Cu3Al (Pmmn), freestanding 1.16 nm (010) film, 9-layer slab with symmetric mixed Al/Cu termination, a shorter than b, T = 300 K, transport along [100]
functional: PBEsol on rescaled r²SCAN geometries
remark: not checked against measurements
ballistic conductance per width G/W at -0.2 eV relative to the Fermi level: 14.7 G₀/nm
ballistic conductance per width G/W at -0.1 eV relative to the Fermi level: 14.3 G₀/nm
ballistic conductance per width G/W at +0.1 eV relative to the Fermi level: 13.3 G₀/nm
ballistic conductance per width G/W at +0.2 eV relative to the Fermi level: 13.3 G₀/nm

NbAs (I41md), free-standing 0.68 nm thick (112) film, 6 atomic layers, unlike faces with the top one Nb-terminated, with 3.2 Cl atoms/nm² adsorbed in an ordered layer on the top face, 300 K, current along [11-1]
functional: PBEsol on rescaled r²SCAN geometries
remark: not checked against measurements; functionals differ widely on its moments
ballistic conductance per width G/W at -0.2 eV relative to the Fermi level: 1.46 G₀/nm
ballistic conductance per width G/W at -0.1 eV relative to the Fermi level: 2.73 G₀/nm
ballistic conductance per width G/W at +0.1 eV relative to the Fermi level: 2.30 G₀/nm
ballistic conductance per width G/W at +0.2 eV relative to the Fermi level: 2.00 G₀/nm

Pt2Al3 (P-3m1), freestanding 0.63 nm (01-12) film, 9-layer slab at 300 K, current in the [2-1-10] direction
functional: RPBE on rescaled r²SCAN geometries
remark: not checked against measurements
ballistic conductance per width G/W at -0.2 eV relative to the Fermi level: 4.67 G₀/nm
ballistic conductance per width G/W at -0.1 eV relative to the Fermi level: 4.74 G₀/nm
ballistic conductance per width G/W at +0.1 eV relative to the Fermi level: 3.98 G₀/nm
ballistic conductance per width G/W at +0.2 eV relative to the Fermi level: 3.63 G₀/nm

ZrN (Fm-3m), freestanding 1.13 nm (110) film, 7-layer slab at 300 K, current in the [1-10] direction
functional: PBEsol on rescaled r²SCAN geometries
remark: not checked against measurements
width-normalized ballistic conductance: 11.7 G₀/nm
Sharvin conductance per unit area: 0.804 ×10¹⁵ S/m²
Sharvin conductance per unit area relative to the bulk value: 0.702
conductivity ratio σ/σ_bulk assuming equal, constant relaxation times: 0.408
G↑/(G↑ + G↓) in the ballistic limit (↑ = majority spin): 54 %

Al3Ir (P63/mmc), free-standing 0.39 nm thick (0001) film, 3 atomic layers, both faces Al-terminated and cut 1.32 Å above the next Al/Ir layer, 300 K, current along [1-100]
functional: PBEsol on rescaled r²SCAN geometries
remark: not checked against measurements; very sensitive to the Fermi level; run without spin, though it may be magnetic
ballistic conductance per width G/W at -0.2 eV relative to the Fermi level: 2.31 G₀/nm
ballistic conductance per width G/W at -0.1 eV relative to the Fermi level: 2.37 G₀/nm
ballistic conductance per width G/W at +0.1 eV relative to the Fermi level: 5.57 G₀/nm
ballistic conductance per width G/W at +0.2 eV relative to the Fermi level: 4.64 G₀/nm

MoSi2 (I4/mmm), freestanding 1.19 nm (101) film, 12-atomic-layer slab, both surfaces Si-terminated, unrelaxed spacing of 0.99 Å to the subsurface Mo layer, ordered F adlayer (7.4 atoms/nm²) on the top surface, T = 300 K, transport along [010]
functional: PBEsol on rescaled r²SCAN geometries
remark: not checked against measurements
width-normalized ballistic conductance: 4.69 G₀/nm
Sharvin conductance per unit area: 0.307 ×10¹⁵ S/m²
Sharvin conductance per unit area relative to the bulk value: 2.61
conductivity ratio σ/σ_bulk assuming equal, constant relaxation times: 1.72
ballistic conductance normalized to the clean-film value in the same crystallographic direction: 0.618

Pd2Al3 (P-3m1), freestanding 1.05 nm (11-20) film, 5-layer slab at 300 K, current in the [1-100] direction
functional: RPBE on rescaled r²SCAN geometries
remark: not checked against measurements
width-normalized ballistic conductance: 6.55 G₀/nm
Sharvin conductance per unit area: 0.475 ×10¹⁵ S/m²
Sharvin conductance per unit area relative to the bulk value: 0.848
conductivity ratio σ/σ_bulk assuming equal, constant relaxation times: 0.519

Co (P63/mmc), freestanding 1.19 nm (0001) film, slab of 6 atomic layers, ordered Cl adlayer (9.6 atoms/nm²) on the top surface, 300 K, transport along [11-20]
functional: r²SCAN on rescaled PBEsol geometries
remark: not checked against measurements; the adsorbed atoms are so close that they probably repel and overlap
ballistic conductance per width G/W at -0.2 eV relative to the Fermi level: 12.9 G₀/nm
ballistic conductance per width G/W at -0.1 eV relative to the Fermi level: 12.8 G₀/nm
ballistic conductance per width G/W at +0.1 eV relative to the Fermi level: 14.3 G₀/nm
ballistic conductance per width G/W at +0.2 eV relative to the Fermi level: 14.4 G₀/nm

IrSi (Pnma), freestanding 1.66 nm (101) film, 24 atomic layers thick, terminated on each side by Ir 0.21 Å above the next Si plane before relaxation, current in the [10-1] direction at 300 K
functional: PBEsol + non-self-consistent spin-orbit coupling on rescaled r²SCAN geometries
remark: not checked against measurements; functionals differ widely on its moments
ballistic conductance per width G/W at -0.2 eV relative to the Fermi level: 6.36 G₀/nm
ballistic conductance per width G/W at -0.1 eV relative to the Fermi level: 5.63 G₀/nm
ballistic conductance per width G/W at +0.1 eV relative to the Fermi level: 5.41 G₀/nm
ballistic conductance per width G/W at +0.2 eV relative to the Fermi level: 5.30 G₀/nm

W (Im-3m), freestanding 1.12 nm (110) film, slab of 5 atomic layers, ordered N adlayer (7 atoms/nm²) on the top surface, 300 K, transport along [1-1-1]
functional: r²SCAN
remark: not checked against measurements
width-normalized ballistic conductance: 11.7 G₀/nm
Sharvin conductance per unit area: 0.811 ×10¹⁵ S/m²
Sharvin conductance per unit area relative to the bulk value: 0.973
conductivity ratio σ/σ_bulk assuming equal, constant relaxation times: 0.656
ballistic conductance normalized to the clean-film value in the same crystallographic direction: 0.715

Nb (Im-3m), freestanding 0.7 nm (110) film, slab of 3 atomic layers, ordered N adlayer (6.4 atoms/nm²) on the top surface, 300 K, transport along [001]
functional: r²SCAN
remark: not checked against measurements
ballistic conductance per width G/W at -0.2 eV relative to the Fermi level: 10.7 G₀/nm
ballistic conductance per width G/W at -0.1 eV relative to the Fermi level: 10.8 G₀/nm
ballistic conductance per width G/W at +0.1 eV relative to the Fermi level: 10.4 G₀/nm
ballistic conductance per width G/W at +0.2 eV relative to the Fermi level: 11.0 G₀/nm

TaN (Fm-3m), freestanding 2.92 nm (111) film, 23 atomic planes, both outermost planes Ta, [1-21] transport at 300 K
functional: r²SCAN
remark: not checked against measurements
ballistic conductance per width G/W at -0.2 eV relative to the Fermi level: 34.9 G₀/nm
ballistic conductance per width G/W at -0.1 eV relative to the Fermi level: 34.1 G₀/nm
ballistic conductance per width G/W at +0.1 eV relative to the Fermi level: 34.7 G₀/nm
ballistic conductance per width G/W at +0.2 eV relative to the Fermi level: 37.2 G₀/nm

NbP (I41md), freestanding 1.09 nm (112) film, [11-1] transport at 300 K, asymmetrically terminated film of 10 atomic planes, Nb-terminated top side decorated with ordered N adatoms at an areal density of 3.4 nm⁻²
functional: r²SCAN
remark: not checked against measurements; magnetic here, unlike the bulk, perhaps spuriously; functionals differ widely on its moments
width-normalized ballistic conductance: 2.30 G₀/nm
Sharvin conductance per unit area: 0.163 ×10¹⁵ S/m²
Sharvin conductance per unit area relative to the bulk value: 4.61
conductivity ratio σ/σ_bulk assuming equal, constant relaxation times: 2.63
G↑/(G↑ + G↓) in the ballistic limit (↑ = majority spin): 54 %
ballistic conductance normalized to the clean-film value in the same crystallographic direction: 0.771

OsAl (Pm-3m), freestanding 0.64 nm (110) film, 3-layer slab at 300 K, current in the [1-10] direction
functional: r²SCAN
remark: not checked against measurements
ballistic conductance per width G/W at -0.2 eV relative to the Fermi level: 7.85 G₀/nm
ballistic conductance per width G/W at -0.1 eV relative to the Fermi level: 7.59 G₀/nm
ballistic conductance per width G/W at +0.1 eV relative to the Fermi level: 8.83 G₀/nm
ballistic conductance per width G/W at +0.2 eV relative to the Fermi level: 7.84 G₀/nm

Ni2Al3 (P-3m1), freestanding 1 nm (11-20) film, 5-layer slab at 300 K, current in the [1-100] direction
functional: r²SCAN
remark: not checked against measurements
width-normalized ballistic conductance: 7.45 G₀/nm
Sharvin conductance per unit area: 0.577 ×10¹⁵ S/m²
Sharvin conductance per unit area relative to the bulk value: 1.00
conductivity ratio σ/σ_bulk assuming equal, constant relaxation times: 0.621

CoSi (P213), freestanding 1.75 nm (100) film, 32-atomic-layer slab, both sides Co/Si-terminated and cleaved 0.87 Å above the next Co/Si plane, top side covered by an ordered O overlayer (5.2 atoms nm⁻²), at 300 K, current parallel to the more conductive in-plane <100> axis
functional: r²SCAN
remark: not checked against measurements; magnetic here, unlike the bulk, perhaps spuriously
ballistic conductance per width G/W at -0.2 eV relative to the Fermi level: 4.42 G₀/nm
ballistic conductance per width G/W at -0.1 eV relative to the Fermi level: 3.25 G₀/nm
ballistic conductance per width G/W at +0.1 eV relative to the Fermi level: 3.67 G₀/nm
ballistic conductance per width G/W at +0.2 eV relative to the Fermi level: 4.25 G₀/nm

TaC (Fm-3m), freestanding 0.64 nm (111) film, 5 atomic planes, both outermost planes Ta, [1-21] transport at 300 K
functional: RPBE on rescaled r²SCAN geometries
remark: not checked against measurements
width-normalized ballistic conductance: 6.99 G₀/nm
Sharvin conductance per unit area: 0.834 ×10¹⁵ S/m²
Sharvin conductance per unit area relative to the bulk value: 0.764
conductivity ratio σ/σ_bulk assuming equal, constant relaxation times: 0.357

TaAs (I41md), free-standing 1.17 nm thick (001) film, 8 atomic layers, unlike faces with the top one Ta-terminated, with 8.4 H atoms/nm² adsorbed in an ordered layer on the top face, 300 K, current along the more conductive in-plane <100> axis
functional: RPBE on rescaled r²SCAN geometries
remark: not checked against measurements
width-normalized ballistic conductance: 6.65 G₀/nm
Sharvin conductance per unit area: 0.435 ×10¹⁵ S/m²
Sharvin conductance per unit area relative to the bulk value: 10.8
conductivity ratio σ/σ_bulk assuming equal, constant relaxation times: 8.39

TiSi2 (Cmcm), freestanding 1.58 nm (010) film, 11 atomic layers thick, terminated on each side by Si 1.99 Å above the next Ti plane before relaxation, current in the [001] direction at 300 K
functional: PBEsol on rescaled r²SCAN geometries
remark: not checked against measurements
ballistic conductance per width G/W at -0.2 eV relative to the Fermi level: 13.1 G₀/nm
ballistic conductance per width G/W at -0.1 eV relative to the Fermi level: 12.4 G₀/nm
ballistic conductance per width G/W at +0.1 eV relative to the Fermi level: 9.98 G₀/nm
ballistic conductance per width G/W at +0.2 eV relative to the Fermi level: 10.5 G₀/nm

Ti (P63/mmc), freestanding 0.46 nm (0001) film, 2-layer slab at 300 K, current in the [11-20] direction
functional: r²SCAN
remark: not checked against measurements; magnetic here, unlike the bulk, perhaps spuriously
ballistic conductance per width G/W at -0.2 eV relative to the Fermi level: 3.13 G₀/nm
ballistic conductance per width G/W at -0.1 eV relative to the Fermi level: 2.40 G₀/nm
ballistic conductance per width G/W at +0.1 eV relative to the Fermi level: 2.71 G₀/nm
ballistic conductance per width G/W at +0.2 eV relative to the Fermi level: 2.92 G₀/nm

Ni2Si (Pnma), free-standing 0.74 nm thick (100) film, 18 atomic layers, both faces Ni-terminated and cut 0.63 Å above the next Ni layer, 300 K, current along [010]
functional: RPBE on rescaled r²SCAN geometries
remark: not checked against measurements
ballistic conductance per width G/W at -0.2 eV relative to the Fermi level: 8.14 G₀/nm
ballistic conductance per width G/W at -0.1 eV relative to the Fermi level: 7.26 G₀/nm
ballistic conductance per width G/W at +0.1 eV relative to the Fermi level: 6.02 G₀/nm
ballistic conductance per width G/W at +0.2 eV relative to the Fermi level: 5.34 G₀/nm

Al2Sc (Fd-3m), freestanding 0.65 nm (111) film, 5 atomic layers thick, terminated on each side by Al 1.64 Å above the next Sc plane before relaxation, current in the [10-1] direction at 300 K
functional: r²SCAN
remark: not checked against measurements; very sensitive to the Fermi level
ballistic conductance per width G/W at -0.2 eV relative to the Fermi level: 5.83 G₀/nm
ballistic conductance per width G/W at -0.1 eV relative to the Fermi level: 5.80 G₀/nm
ballistic conductance per width G/W at +0.1 eV relative to the Fermi level: 2.66 G₀/nm
ballistic conductance per width G/W at +0.2 eV relative to the Fermi level: 2.83 G₀/nm

AuAl2 (Fm-3m), freestanding 1.7 nm (110) film, 8-layer slab at 300 K, current in the [001] direction
functional: r²SCAN
remark: not checked against measurements
width-normalized ballistic conductance: 13.7 G₀/nm
Sharvin conductance per unit area: 0.624 ×10¹⁵ S/m²
Sharvin conductance per unit area relative to the bulk value: 0.851
conductivity ratio σ/σ_bulk assuming equal, constant relaxation times: 0.619

TiAl (P4/mmm), freestanding 1.27 nm (110) film, 9-layer film with Al termination top and bottom, indexed on the four-atom cell, 300 K, I ∥ [001]
functional: r²SCAN
remark: not checked against measurements; a lower magnetic state may have been missed
width-normalized ballistic conductance: 8.54 G₀/nm
Sharvin conductance per unit area: 0.523 ×10¹⁵ S/m²
Sharvin conductance per unit area relative to the bulk value: 0.735
conductivity ratio σ/σ_bulk assuming equal, constant relaxation times: 0.607